DFT results

At the r2SCAN meta-GGA level, tetragonal AgAl₃NiPt [P4mm, No. 99] (on the lattice of PtNiCuAl3) (remark: without LO-TO splitting) shows a highest-frequency Γ mode without LO–TO splitting of 428 cm-1. According to DFT-LDA, ZrMn2O6 [P-31m] (at 10 GPa) (remark: not the ground state) has a maximum local spin moment of 2.318 μ_B. At the r2SCAN+D3(BJ) level, monoclinic ordered SiTe₀.₅S₁.₅ [Cm, No. 8] shows a mass density of 2.787 g/cc, a ⟨dNN⟩ of 2.197 Å, an a-axis lattice constant of 11.78 Å, a lattice constant b of 5.699 Å, a lattice parameter c of 5.603 Å and a ∠(a, c) of the conventional cell of 117.5 degrees. At the DFT (PBEsol) level, MgCd2Hg2Te5 [R3m] (+2% biaxial strain in the (0001) plane, other dimensions held) shows an E_strain of 7.679 meV per atom and an average of the two in-plane principal stresses (tension taken as positive) of 1.720 GPa. According to DFT (PBEsol), tetragonal O₂Ru [P4₂/mnm, No. 136] (+3% biaxial strain in the (110) plane) has a DOS near EF (about ±0.2 eV) of 0.625 states/eV per atom, an E_strain of 37.22 meV per atom and an average of the two in-plane principal stresses (tension taken as positive) of 18.14 GPa. At the DFT (PBEsol) level, GaAl3AsSb3 [P3m1] (+2.4% uniaxial strain along [0001]) shows a V/N of 28.1 A^3/atom. According to MN15-L, hexagonal AgKTe [P6̄m2, No. 187] has a calculated direct gap Eg,dir of 0.708 eV. At the PBEsol+U level, tetragonal AgO₄PZn [I4̄, No. 82] shows a static εr of 7.1. In the lab, unstrained HfO2 (phase not stated) shows a band gap of 5.68 eV (approximate value). According to r2SCAN+SOC, cotunnite HfO2 [Pnma] (+2.4% biaxial strain in the (001) plane) has a calculated band gap of 3.99 eV. At the DFT (PBEsol) level, monoclinic Br₆HgPdTl₂ [C2/m, No. 12] (remark: without LO-TO splitting) shows a highest-frequency Γ mode without LO–TO splitting of 253 cm-1. In the lab, SrAlSi (phase not stated) shows a band gap of 0 eV (a metal, no gap). According to N12, SrAlSi [P4/nmm] has a calculated band gap of 0.00 eV. According to mBEEF, tetragonal Cu₂FeGaTe₄ [I4̄, No. 82] (remark: doubtful: it includes the strain energy of another functional's geometry) has a ΔEf of -0.21 eV/atom. At the DFT (PBEsol) level, hexagonal Al₃CuGe₂Zr₃ [P6̄2m, No. 189] shows a V/N of 16.7 A^3/atom. At the optB88-vdW level, rhombohedral AlGeS₂ [R3̄m, No. 166] (on the lattice of AlSnS2) shows a Fermi velocity averaged over the Fermi surface of 4.400 10⁵ m/s. Experiment gives BN (cubic, F-43m) an electron mobility of 200 cm²/(V s) (300 K), a hole mobility of 500 cm²/(V s) (300 K) and a hole mobility of 500 cm²/(V s) (5e+18 carriers per cm³, Hall mobility, p-type). Experiment gives BN (zincblende, F-43m) an electron mobility of 200 cm²/(V s) (n-type, highest achieved, donor density 6e16 cm-3). According to PBEsol on HSE06 bands + SOC, rhombohedral BN has an isotropically averaged electron mobility μe at 300 K of 258.5 cm²/(V s), a basal-plane component of the electron mobility tensor at 300 K of 304.9 cm²/(V s), a μe,∥c (300 K) of 165.7 cm²/(V s), a one-third of the trace of the hole mobility tensor at 300 K of 144.3 cm²/(V s), a hole mobility perpendicular to the c axis at 300 K of 202.8 cm²/(V s) and a hole mobility parallel to c at T = 300 K of 27.49 cm²/(V s). At the PET-OMat-S (machine-learned potential) level, monoclinic Ga₂InN₂Sb [Cm, No. 8] shows an incompressibility of 89 GPa.